r2SCAN+rVV10 predicts that the reaction Ge-H* + SiH(NMe2)3 → Ge-NMe2* + SiH2(NMe2)2 (ligand's swap with surface hydrogen) on Ge(100)-(2×1), with one H on each dimer atom (1.28 nm² cell) (remark: not checked against measurements; a lower path may exist) has an activation energy from the adsorbed state of 1.36 eV, a transition-state energy relative to the separated reactants of 0.80 eV, a backward barrier from the adsorbed products of 0.67 eV and a ΔE‡_overall, largest rise from any state to a subsequent one, desorption step included of 1.36 eV. r2SCAN+rVV10 gives the reaction O-H* + Zr(NMe2)4 → O-Zr(NMe2)3* + HNMe2 (first ligand exchange) on a-HfO2 with 6.7 OH/nm² (surface cell area 1.19 nm²) (remark: this method missed its lab check on barriers; no saddle was found; one patch of a glass that a learned potential made; the barrier from the intact adsorbed state is unknown) an Ea (relative to the path's starting point) of 0.00 eV and a ΔE‡_overall, largest rise from any state to a subsequent one, desorption step included of 0.82 eV. rev-vdW-DF2//r2SCAN+rVV10 gives the reaction La-O-H* + SiH(NMe2)3 → La-O-SiH(NMe2)2* + HNMe2 (next cycle's ligand exchange; following O-H* + LaCp3 → O-La(C5H5)2* + CpH and then O-La(C5H5)2* + H2O → O-La(C5H5)(OH)* + CpH and then O-La(C5H5)(OH)* + H2O → O-La(OH)2* + CpH; the grafted La is bonded to two O and two OH of the surface) on SiO2(101) (α-cristobalite, 4.9 single silanols/nm²) (1.63 nm² surface cell) (remark: r2SCAN+rVV10 missed its lab check on barriers; a higher saddle may lie on the way; the reference surface relaxed to a lower form; the starting fragment isn't quite the equation's) an activation energy from the adsorbed state of 0.51 eV and a transition-state energy relative to the separated reactants of -0.83 eV. ωB97M-V//r2SCAN+rVV10 predicts that the reaction H* + H* → H2(g) (recombinative desorption) at two bonded surface atoms (Ga-H and As-H) on otherwise clean GaAs(110), strained by −1.5% in its plane (1.31 nm² cell) (remark: r2SCAN+rVV10 missed its lab check on barriers; a higher saddle may lie on the way) has a reaction barrier of 1.62 eV and a backward barrier from the adsorbed products of 1.52 eV. RPBE//r2SCAN+rVV10 gives the reaction Cl(g) + H* → HCl(g) (abstraction by a radical) at a surface C atom on H-covered diamond(001)-2×1 (1.01 nm² cell) (remark: r2SCAN+rVV10 missed its lab check on barriers; no saddle was found) an activation energy from the adsorbed state of 0.66 eV. HSE06-D3(BJ)//r2SCAN+rVV10 gives the ligand transfer F* + AlCl(CH3)2 → CH3* + AlFCl(CH3), which hands CH3 to a top Sn atom (originally bonded to 6 F) on (001)-oriented SnF4 surface (surface unit cell of 1.65 nm²) (remark: r2SCAN+rVV10 missed its lab check on barriers; a higher saddle may lie on the way; the barrier may be largely the molecule's release from another site) an activation energy from the adsorbed state of 0.61 eV, a transition-state energy relative to the separated reactants of -0.15 eV, a backward barrier from the adsorbed product state of 2.79 eV and a max_(i<j) (Ej − Ei) along the reaction path, including desorption of 1.03 eV. HSE06-D3(BJ)//r2SCAN+rVV10 gives the reaction NH3(g) + Cl* → NH2* + HCl(g) (exchange with a surface group; the molecule's H atom bonds to the surface group's Cl atom, and the rest of the molecule stays on the surface) at a surface In atom on otherwise clean InN(11-20) surface (adjacent N-H group, surface supercell of 1.40 nm²) (remark: not checked against measurements; no saddle was found; the reference surface relaxed to a lower form; the surface rearranged as it relaxed) an activation energy from the adsorbed state of 3.18 eV. ωB97M-V//r2SCAN+rVV10 with a CCSD(T) cluster correction predicts that the ligand transfer F* + SiCl3(CH3) → Cl* + SiFCl2(CH3), which hands Cl to a top Si atom (originally bonded to 3 N and 1 F) on β-Si3N4(0001) surface terminated with 6.0 F and 6.0 NH per nm² (surface unit cell of 1.50 nm²) (remark: r2SCAN+rVV10 missed its lab check on barriers) has an activation energy from the adsorbed state of 2.47 eV, a transition-state energy relative to the separated reactants of 2.02 eV, a backward barrier from the adsorbed product state of 2.40 eV and a max_(i<j) (Ej − Ei) along the reaction path, including desorption of 2.47 eV. PBE0-D3(BJ) on r2SCAN+rVV10 geometries predicts that the reaction Ge-Ge + H2S → Ge-SH + H-Ge of one molecule with one Ge-Ge bond in GeSe in non-crystalline form (site-averaged over 3 representative bonds) (remark: barely checked against measurements; a learned potential made the glass; probably about 0.2 eV too low, to judge by coupled cluster on molecules; many such bonds gave no path; at some sites the attacked bond doesn't fully break; at some sites it includes the molecule's move from another atom, where it may react more easily) has an activation barrier ΔE‡ referenced to the molecule's most stable precursor state at the bond of 0.79 eV. rev-vdW-DF2 on r2SCAN+rVV10 geometries gives the reaction Te-O + NH3 → Te-NH2 + H-O of one molecule with one Te-O bond in TeO2 in non-crystalline form (at the bond with the lowest TS energy found) (remark: barely checked against measurements; a learned potential made the glass; probably about 0.2 eV too low, to judge by coupled cluster on molecules) an activation barrier ΔE‡ referenced to the molecule's most stable precursor state at the bond of 0.63 eV. RPBE//r2SCAN+rVV10 gives the etch step *RhF3 + *F → RhF4(g) (the Rh is an adatom, and takes F from the terrace) on Rh(111) with 1.0 F per nm² on its terrace (0.99 nm² cell) (remark: not checked against measurements; a higher saddle may lie on the way; its electronic state is in doubt; r2SCAN+rVV10's magnetism here may be an artefact; the initial surface has a lower form) an activation energy Ea of 0.28 eV. r2SCAN+rVV10 gives the ligand transfer F* + Al(C2H5)3 → C2H5* + AlF(C2H5)2, which hands C2H5 to a top Al atom (originally bonded to 2 O and 2 F) on amorphous Al2O3 surface with an F coverage of 7.2 nm⁻² (surface unit cell of 1.11 nm²) (remark: this method missed its lab check on barriers; a higher saddle may lie on the way; one patch of a glass that a learned potential made; the surface is metastable, as it has a lower form) an activation energy from the adsorbed state of 0.59 eV, a transition-state energy relative to the separated reactants of -1.20 eV and a backward barrier from the adsorbed product state of 0.17 eV. ωB97M-V//r2SCAN+rVV10 predicts that the reaction O-H* + AlMe2(OiPr) → O-AlMe(OiPr)* + CH4 (first ligand exchange) on hydroxylated wurtzite ZnO(10-10), with 3.0 terminal OH, 3.0 bridging OH and 3.0 H2O per nm² (1.34 nm² cell) (remark: r2SCAN+rVV10 missed its lab check on barriers) has an activation energy from the adsorbed state of 1.01 eV, a transition-state energy relative to the separated reactants of -1.15 eV and a backward barrier from the adsorbed products of 0.96 eV. HSE06-D3(BJ)//r2SCAN+rVV10 predicts that the ligand transfer F* + AlCl(CH3)2 → CH3* + AlFCl(CH3), which hands CH3 to a top Zr atom (originally bonded to 5 F and 3 O; already with 2 CH3 in place of as many F) on fluorinated (-111) surface of monoclinic ZrO2 with 18.0 F atoms per nm² (surface unit cell of 1.33 nm²) (remark: r2SCAN+rVV10 missed its lab check on barriers; a higher saddle may lie on the way; a surface atom is also pulled from its site; the barrier may be largely the molecule's release from another site; the starting surface has a lower form; the surface is metastable, as it has a lower form) has an activation energy from the adsorbed state of 1.56 eV, a transition-state energy relative to the separated reactants of 0.07 eV, a backward barrier from the adsorbed product state of 1.17 eV and a max_(i<j) (Ej − Ei) along the reaction path, including desorption of 2.66 eV. r2SCAN+rVV10 gives the reaction CH3* + H* → CH4(g) (recombinative desorption) at neighbouring atoms of two dimers in one row (Ge-CH3 and Sn-H) on otherwise hydrogen-covered germanium (001)-(2×1) surface (surface cell area 2.56 nm²) (remark: this method missed its lab check on barriers) a reaction barrier of 2.23 eV and a backward barrier from the adsorbed products of 1.52 eV. HSE06-D3(BJ)//r2SCAN+rVV10 gives the etch step *OH + *OH → *O + H2O(g) (H2O forming from OH and a neighbouring OH; once the site has reacted with 2 HCl) on bare bixbyite Y2O3(111) slab (1.94 nm² supercell) (remark: not checked against measurements; the initial surface may have a lower form; the saddle may be that of another motion) an activation barrier of 2.20 eV and a backward barrier from the surface-bound products of 0.07 eV.